Calculated properties

[rev-vdW-DF2 with spin-orbit coupling] AbA-BcB-CbC-stacked 3-layer MoSe2, registry given bottom first, anions in caps (remark: not checked against measurements): layer 2 contribution to the CBM (layers counted from the bottom) = 46 %, layer 3 contribution to the CBM (layers counted from the bottom) = 22 %
[HSE06 on r2SCAN+rVV10 geometries] vdW trilayer of WSe2 (AbA, bottom), MoSe2 (CaC, middle) and WSe2 (AcA, top), stacking notation starts at the bottom, capitals mark anions, common in-plane lattice imposed on the layers (remark: not checked against measurements): layer 2 contribution to the CBM (layers counted from the bottom) = 100 %, layer 3 contribution to the CBM (layers counted from the bottom) = 0.00 %
[rev-vdW-DF2 with spin-orbit coupling] MoS2/WS2/WS2 trilayer with AbA BaB AcA stacking (bottom to top), stacking notation starts at the bottom, capitals mark anions, common in-plane lattice imposed on the layers (remark: not checked against measurements): layer 2 contribution to the CBM (layers counted from the bottom) = 0.00 %, layer 3 contribution to the CBM (layers counted from the bottom) = 0.00 %
[r2SCAN+rVV10] stack of α-In2Se3 (fourfold side down), α-In2Se3 (fourfold side down) and α-In2Se3 (fourfold side up) (bottom to top) in AbBcA BcCaB CbAaC stacking, registry given bottom first, anions in caps (remark: not checked against measurements; rough, as the gap is nearly or fully closed): layer 2 contribution to the CBM (layers counted from the bottom) = 9 %, layer 3 contribution to the CBM (layers counted from the bottom) = 1 %
[HSE06 on r2SCAN+rVV10 geometries] few-layer WS2 (N = 3) in the AbA BaB AbA configuration, registry given bottom first, anions in caps (remark: not checked against measurements): layer 2 contribution to the CBM (layers counted from the bottom) = 100 %, layer 3 contribution to the CBM (layers counted from the bottom) = 0.00 %
[HSE06 on r2SCAN+rVV10 geometries] a stack of α-In2Se3-type In2S3 (fourfold side up), α-In2Se3-type In2S3 (fourfold side down) and α-In2Se3-type In2S3 (fourfold side up) (bottom to top) in AcBbA BcCaB CbAaC stacking, sites lettered from the bottom, anions in capitals (remark: not checked against measurements): layer 2 contribution to the CBM (layers counted from the bottom) = 49 %, layer 3 contribution to the CBM (layers counted from the bottom) = 10 %